Calculated properties

Compound & Space group & Case & Theory & Remark & Result \\
\hline
Cu & Fm$\bar{3}$m & suspended (111)-oriented film, 3.1 nm in thickness,, 15 atomic planes, ordered array of 9 F adatoms per nm² on the upper surface, at 300 K, current flow in the [10$\bar{1}$] direction & RPBE on rescaled r2SCAN geometries & not checked against measurements & ballistic conductance per unit width at E − E$_F$ = -0.2 eV 34.8 G₀/nm; ballistic conductance per unit width at E − E$_F$ = -0.1 eV 35.8 G₀/nm; ballistic conductance per unit width at E − E$_F$ = +0.1 eV 35.5 G₀/nm; ballistic conductance per unit width at E − E$_F$ = +0.2 eV 36.5 G₀/nm \\
single Rh adatom at an A-type step on Rh(111) with Si in every other edge site & - & - & transition-state theory on PBEsol & the same calculation in r2SCAN+rVV10 missed its lab check on barriers; the adatom is metastable, as it's lower once it enters or rearranges the surface; the added element's arrangement is assumed; only a scale, as the barrier is under 3 kT & on-terrace surface-diffusion hopping rate per path at 400 °C 1.3e+11 s⁻¹ \\
amorphous Si3N4 with 4.3 NH2 and 4.3 NH per nm² & - & reaction [C6H5S]* + Ru(tmm)(CO)3 → [C6H5S]Ru(tmm)(CO)2* + CO (Ru(tmm)(CO)3 = tricarbonyl(trimethylenemethane)ruthenium) at a full inhibitor layer of benzenethiol (bound by PhSH + NH2* → C6H5S* + NH3; 3.4 per nm²), less one molecule per cell,, 1.16 nm² cell, gas at 10 Pa & transition-state theory on ωB97M-V//r2SCAN+rVV10 & not checked against measurements; its edge-sharing tetrahedra may be unusually reactive; no saddle was found; one patch of a glass that a learned potential made; the products lie above the transition state; the slab has a lower form; with estimated vibrations & common logarithm of the net per-site reaction rate in s⁻¹ at 150 °C, competition from other reactions ignored -15.4; common logarithm of the net per-site reaction rate in s⁻¹ at 250 °C, competition from other reactions ignored -12.2; common logarithm of the net per-site reaction rate in s⁻¹ at 350 °C, competition from other reactions ignored -10.1 \\
amorphous In-Ga oxide (In:Ga = 2:1) & - & O vacancy (charge +1; the missing O was bonded to 3 In; nearest metals In at 1.9 Å, In at 2.1 Å, In at 2.3 Å, In at 3.4 Å and In at 3.4 Å) & HSE06 on r2SCAN geometries & not checked against measurements; a learned potential made the glass; this form is never the stable one in HSE06 & standard deviation of the complete electron paramagnetic resonance line shape from hyperfine coupling to indium, gallium and hydrogen nuclei 326.2 mT; root-mean-square width of the entire electron spin resonance spectrum arising from indium, gallium and hydrogen hyperfine interactions (neglecting the nucleus that broadens it most) 71.6 mT; fractional spin participation ratio in a supercell of approximately 180 atoms 0.042 \\
wurtzite GaN with Sb on 25% of the cation sites & - & stress-free, one quasi-random Ga36Sb12N48 cell, uniform polarization reversal through the layered hexagonal structure & HSE06 on r2SCAN+rVV10 geometries & not checked against measurements; an electronic state is unsure & ferroelectric switching barrier 424.2 meV per formula unit \\
dissociation of adsorbed SiClI$_2$ into adsorbed SiClI and adsorbed I on the Si-terminated (021) surface of C49-TiSi$_2$ (indexed with a < c < b) & - & - & harmonic transition-state theory on r2SCAN+rVV10//rev-vdW-DF2 & the same calculation in rev-vdW-DF2 missed its lab check on barriers; the barrier may be far too high, as the path may not begin at the reactant's lowest pose & log10 k$_b$ (s⁻¹ per site, unit coverages) at 300 °C 2.6 \\
amorphous InGaZnO$_4$ with an amorphous Al$_2$O$_3$ overlayer & - & O atom (bonded to 1 Ga at 1.87 Å, 2 Zn at 2.04 to 2.17 Å and 1 In at 2.17 Å; 3.5 Å from the defect's centre; 4.1 Å into the amorphous InGaZnO4 from the interface) at interstitial H (charge +1; 4.7 Å into the amorphous InGaZnO4 from the interface) in a stack & HSE & one small model of the interface; includes a wider rearrangement of the stack & ground-state intrinsic atomic orbital (IAO) charge on the oxygen atom -0.98 e \\
polar orthorhombic Hf$_{0.5}$Zr$_{0.5}$O$_2$ (space group Pca2₁) & - & (101)-oriented film, ε = -3% (biaxial), one Hf$_{16}$Zr$_{16}$O$_{64}$ special quasirandom structure, monodomain, x1 along the long cell axis, x3 along P referenced to fluorite & r2SCAN+rVV10 & - & clamped-ion piezoelectric constant e33 0.65 C m⁻²; internal-strain term of e33 -2.71 C m⁻²; frozen-ion elastic constant C33 458 GPa \\
ZnGaInO$_4$ & P2/m & interstitial platinum atom, cation-ordered cell, lowest-energy image of the migration path & HSE & a rival form or path lies close; not checked against measurements & algebraically smallest eigenvalue of P$_{ij}$, the elastic dipole tensor, in the +2 charge state with E$_F$ at the valence-band edge (positive if the crystal expands) 18.2 eV; middle of the three eigenvalues of the elastic dipole P, charge state q = +2, Fermi level pinned at the VBM, P > 0 for expansion 24.9 eV; maximum principal elastic dipole, charge +2, E$_F$ − E$_{VBM}$ = 0 (positive for expansion) 32.5 eV \\
reaction Ir(MeCp)(chd)* → Ir(cyclo[C(CH2)CHCHCHCH])(chd)* + H* on Ir(111) precovered with 7.4 O per nm² & - & 1.61 nm² cell, chd: 1,3-cyclohexadiene & harmonic transition-state theory on r2SCAN+rVV10//rev-vdW-DF2 & the same calculation in rev-vdW-DF2 missed its lab check on clean surfaces' barriers; the barrier may be too high, as the path starts above the reactants' lowest state; any barrier to entering the layer is left out; may be too fast, as any rise to the separated fragments isn't counted & log10 of the unblocked reaction probability per gas-surface encounter at 300 °C (no blocking by the layer) -1.8 \\
Al(C$_2$H$_5$)$_3$F/γ-TiAl(110) (Al-terminated) & - & - & rev-vdW-DF2 & - & shortest C–Al bond length between adsorbate and surface 2.54 Å; shortest F–Al bond length between adsorbate and surface 1.82 Å; longest Al-C bond length in the adsorbate 2.04 Å; r$_{max}$(C–C), adsorbate-internal bonds 1.54 Å; intra-adsorbate Al–F bond length 1.89 Å \\
α-cristobalite SiO$_2$(101) surface with 4.9 single silanol groups per nm² & - & C atom (in C9H24HfN3; bonded to 2 H, N and C; one of 3 alike) of the adsorbed product of the step O-H* + Hf(NEtMe)4 → O-Hf(NEtMe)3* + HNEtMe, surface coverage 0.61 nm⁻² & r2SCAN on r2SCAN+rVV10 geometries & the product may have lower forms & C Bader charge (ground state) 0.39 e; q$_{Bader}$(C) with the core hole (hole charge included) -0.72 e; adsorbate's uptake of Bader electrons in response to core ionisation (overstates the charge transfer) 0.09; difference between the highest and lowest initial-state C 1s shifts of like atoms 0.24 eV \\
electron-impact polar dissociation of Rh(OH) gas to OH⁻ + Rh⁺ & - & - & B2GP-PLYP-D3(BJ)//ωB97X-D3(BJ) & not checked against measurements; an atom's spin-orbit lowering may be too small & thermochemical threshold at 0 K 8.62 eV \\
(Al, H) co-doped rutile TiO$_2$ (1 Ti-site Al and 1 interstitial H in 8 f.u.) & - & (101) layer lattice-matched by strain to SnO$_2$, lowest in energy of the arrangements tried, space group P1, parent rutile cell axes, single domain under constant strain at 0 K & GGA-PBEsol & the same calculation in r2SCAN+rVV10 missed its lab check; for one orientation of the dopants; the cell is polar, so this may be a frozen ferroelectric's response; undoped rutile TiO2 comes out much too soft & average total (electronic + ionic) dielectric constant 89.9; out-of-plane ε(0) 65.8; ε$_s$ along a 67.6; ε$_b$(0) 84.9; ε$_c$(0) 117 \\
AlPtLu & Pnma & r2SCAN-relaxed structure, b < a < c & PBEsol + Boltzmann transport with a constant relaxation time & the same calculation in r2SCAN missed its lab check on Hall coefficients for a constant mean free path; the mean Hall coefficient's sign depends on the scattering that is assumed & ordinary Hall coefficient R$_0$ at 295 K in a weak field parallel to a (negative for electron-like carriers) 3.29 ×10⁻¹⁰ m³/C; ordinary low-field Hall coefficient R$_H$ for B ∥ b at 295 K (negative for electrons) 3.86 ×10⁻¹⁰ m³/C; R$_H$ (ordinary, B → 0, B ∥ c, T = 295 K, negative if electron-like) 3.81 ×10⁻¹⁰ m³/C; low-field ordinary Hall constant at 295 K, averaged over field directions (positive if hole-like) 3.65 ×10⁻¹⁰ m³/C \\
Cu$_2$O(100) with a bridging OH density of 5.6 nm⁻², as a model of the native oxide on Cu & - & (cyclopentadienyl)trimethoxohafnium adsorbed, 1.43 nm² supercell & transition-state theory on rev-vdW-DF2//r2SCAN+rVV10 & not checked against measurements & log10 of the rate coefficient for molecular desorption in s⁻¹ at 150 °C 11.7 \\
amorphous Al$_2$O$_3$ surface with an OH density of 7.2 nm⁻² & - & reaction [C5HF6O2]* + MoO2Cl2 → Cl* + [C5HF6O2]MoO2Cl at a full inhibitor layer of hexafluoroacetylacetone (enol) (bound by Hhfac + OH* → C5HO2F6* + H2O; 2.7 per nm²), less one molecule per cell,, 1.11 nm² supercell & rev-vdW-DF2//r2SCAN+rVV10 & not checked against measurements; one patch of a glass that a learned potential made; the slab has a lower form & ΔE$_r$ for non-interacting reactants going to non-interacting products 1.11 eV \\
hydrogenated amorphous silicon carbonitride (a-SiCN:H, 21 at.% H, Si$_{46}$N$_{32}$C$_{26}$H$_{28}$ cell) & - & reaction Si-C + HF → Si-F + H-C of one molecule with one Si-C bond, for cleavage of one typical Si–C bond of length 1.88 Å, Si center bound to 4 C, departing C bound to 1 H and 3 Si, angles at C of 92°, 113° and 137° to the bond & rev-vdW-DF2 on r2SCAN+rVV10 geometries & not checked against measurements; the glass is a bond-switching model; this glass's gap and easiest reactions may be those of defects & insertion energy of the intact molecule from the gas phase to a site beside the bond in the empty glass -0.01 eV \\
pair of neutral Cs and Pb atoms in vacuum & - & energy: CM frame, scattering: classical, potential: repulsive part, state: lowest found & scalar-relativistic PBE0 & not checked against measurements & transport cross section at 100 eV 6.53 Å²; transport cross section at 300 eV 4.15 Å²; transport cross section at 1000 eV 2.39 Å²; transport cross section at 3000 eV 1.33 Å² \\
(Mg, Ta)-codoped w-AlN with Mg on 4.17% and Ta on 2.08% of cation sites & - & fully relaxed, single Al$_{45}$Mg$_2$TaN$_{48}$ SQS & r2SCAN+rVV10 & this method missed its lab check & ε$_∞$ perpendicular to c 4.29; high-frequency relative permittivity ε$_∞$ along c 4.52 \\
gas-phase reaction YCl → Y + Cl & - & - & ωB97M-V//PBE0-D3(BJ) & not checked against measurements & DH_298 (bond dissociation enthalpy) 509.4 kJ mol⁻¹; reaction free energy at 298 K and 1 bar 480 kJ mol⁻¹; reaction free energy at 500 K and 1 bar 459 kJ mol⁻¹; reaction free energy at 700 K and 1 bar 437 kJ mol⁻¹ \\
polar orthorhombic (Pca21) Hf0.25Zr0.75O2 with Gd on 12.5% of the cation sites and compensating vacancies on 3.12% of the O sites & - & stress-free, one quasi-random Zr21Hf7Gd4O62 cell & r2SCAN+rVV10 & the polar phase is strongly distorted; a more distorted form of the stress-free polar phase is lower & O effective coordination number 3.3; mean bond distance of O to its bonded neighbours 2.153 Å \\
4H-SiC & - & vacancy–arsenic complex ($\mathrm{V_{Si}}$–$\mathrm{As_{Si}}$), 4H polytype, charge -1, spin 1, on the quasi-cubic site of Si and the quasi-cubic site of Si, about C1 symmetry, nucleus: Si with 4 C at 1.83 to 1.90 Å, 1.83 Å from the atom with the most spin, the higher in isotropic coupling's size of 2 such & HSE & the isotropic part lacks core polarization & isotropic ²⁹Si hyperfine parameter A$_{iso}$ 16.8 MHz; anisotropic HF interaction constant b for ²⁹Si (defined by A∥ = a + 2b) 0.18 MHz \\
single Zn atom on freestanding pristine monolayer HfS$_2$ in the 1T phase & - & at its landing site & r2SCAN+rVV10 & this method missed its lab check & atom-to-midplane distance of the sheet 3.93 Å \\
monoclinic ZrO$_2$ & P2$_1$/c & vacancy–vacancy complex ($\mathrm{V_{Zr}}$–$\mathrm{V_{O}}$), lowest formation energy configuration for each q & r²SCAN & not checked against measurements & algebraically smallest eigenvalue of P$_{ij}$, the elastic dipole tensor, in the -2 charge state with E$_F$ at the valence-band edge (positive if the crystal expands) 0.1 eV; middle of the three eigenvalues of the elastic dipole P, charge state q = -2, Fermi level pinned at the VBM, P > 0 for expansion 3.0 eV; maximum principal elastic dipole, charge -2, E$_F$ − E$_{VBM}$ = 0 (positive for expansion) 9.7 eV \\
BiNi$_2$Y$_5$ & I4/mcm & DFT-r2SCAN optimised crystal structure & r²SCAN & - & areal ballistic conductance for transport normal to the (001) plane 0.237 ×10¹⁵ S/m²; areal ballistic conductance for transport normal to the (100) plane 0.246 ×10¹⁵ S/m²; areal ballistic conductance for transport normal to the (110) plane 0.236 ×10¹⁵ S/m²; areal ballistic conductance for transport normal to the (101) plane 0.254 ×10¹⁵ S/m²; areal ballistic conductance for transport normal to the (111) plane 0.244 ×10¹⁵ S/m² \\
zinc blende Ge$_{0.5}$Si$_{0.5}$ & - & lead replacing germanium & HSE & - & nearest-neighbour Pb–Si distance, charge state 0 2.54 Å; distance of the Pb atom from the lattice site, charge 0 0.03 Å \\
S at the Σ17 (530)[001] symmetric tilt grain boundary in bcc Mo & - & one solute atom per 0.87 nm² & GGA-PBEsol & only its sign in r2SCAN was checked against measurements & Rice-Wang embrittlement energy per solute atom, signed negative for embrittlers and positive for cohesion enhancers, solute at its lowest-energy site on either fracture surface -2.12 eV \\
diamond cubic Si & - & interstitial zirconium atom, charge 0, spin 1, about C3v symmetry, nucleus: Si with 4 Si at 2.35 to 2.36 Å, 5.96 Å from the atom with the most spin, mean of 6 alike & HSE & the ground state is unsure; not fully relaxed & spin-up minus spin-down electron count in the atom's Voronoi cell 0.007 electrons; PAW-sphere s spin population of the atom 0.001 electrons; net p-electron spin within the atom's projector augmented-wave sphere 0.002 electrons \\
an adatom of Ti on the S face on free-standing monolayer WSSe (Janus 2H) & - & - & rev-vdW-DF2 & not checked against measurements & q = 0 formation energy w.r.t. hcp Ti 2.12 eV \\
gaseous Al(PH3) & - & name: (phosphine)aluminium & ωB97X-D3(BJ) & - & Al–P separation 2.564 Å \\
gas-phase oxidative addition Ru(PhEt) + H2O → RuH(PhEt)(OH) & - & PhEt: ethylbenzene & transition-state theory with Eckart tunneling on r2SCAN-D4//ωB97X-D3(BJ) (ωB97X-V for some structures) & the same calculation in ωB97M-V missed its lab check on rates; needs a change of spin, so may be far slower; may be far slower at low pressure & log10 k$_{HPL}$ (singlet pathway, T = 100 °C, k in cm³/molecule/s) -13.1; log10 k$_{HPL}$ (singlet pathway, T = 200 °C, k in cm³/molecule/s) -13.3; log10 k$_{HPL}$ (singlet pathway, T = 300 °C, k in cm³/molecule/s) -13.3; log10 k$_{HPL}$ (singlet pathway, T = 400 °C, k in cm³/molecule/s) -13.3 \\